Calculated properties

formula & symmetry & system & method & remark & result \\
\hline
TaIrGe & F-43m & +2% biaxial strain parallel to (110), zero out-of-plane strain & PET-MAD-S 1.6 (machine-learned potential) & - & E_strained − E_unstrained 18.77 meV/atom; average in-plane normal stress (+ tensile, − compressive) 8.010 GPa \\
Cd2HgS3 & P6_3mc & - & DFT-r2SCAN & - & lowest optical phonon frequency at Γ (imaginary shown as negative) 18.99 cm-1 \\
TaSb4 & C2/c & keeping the VSb4 lattice & DFT-r2SCAN & doubtful: it relaxed to a cell whose proportions differ from the given one's by over 8%; without LO-TO splitting & ω_max(Γ) 193 cm-1 \\
Hg4ZnSe2Te3 & R3m & - & rev-vdW-DF2 & doubtful: the pseudopotential, basis or grid may have caused an error; without LO-TO splitting & ω_max(Γ) 187 cm-1 \\
Mg2CdHgZn2Te6 & P2 & +2.4% biaxial strain in the (001) plane, other dimensions held & TPSSh & - & theoretical direct gap Eg,dir 1.018 eV \\
Sc3ZnO & P63/m & - & PBEsol+U & - & density of states within about 0.2 eV of the Fermi energy 1.032 states/eV per atom \\
GaGe2Sb & I-42d & at 1.5 GPa & DFT-HSE06 & - & theoretical direct gap Eg,dir 0.448 eV \\
CsRbAuP & Ama2 & - & DFT (LDA) & - & theoretical band gap Eg 0.82 eV \\
MgIn2HfO6 & R3 & - & DFT-HSE06 & - & lowest optical phonon frequency at Γ (imaginary shown as negative) 124.7 cm-1 \\
CsO & Cmce & +2.25% axial strain along [010] at fixed cross-section & DD-r2SCANH+SOC & - & theoretical direct gap Eg,dir 4.762 eV \\
PdCoO2 delafossite & - & biaxially strained by +0.8% in the (10-10) plane & r2SCAN+SOC & - & volume 10.3 Å³/atom \\
Mg2InRu3Ir3Sn3 & Imm2 & - & rMS-RPBEl & doubtful: it includes the strain energy of another functional's geometry & mixing energy relative to MgRuIrSn and InRuIrSn in the F-43m structure -31.04 meV/atom \\